First-principles data

Ir₃Ti₄W [I4/mmm] by r2SCAN -> average Bader volume per Ti atom 9.0 Å³, average Bader volume per W atom 19.4 Å³, average Bader volume per Ir atom 21.6 Å³
Ti2Rh5Pt [Pbam] by r2SCAN -> ρ × λ (worst axis) 10.3 ×10⁻¹⁶ Ω m²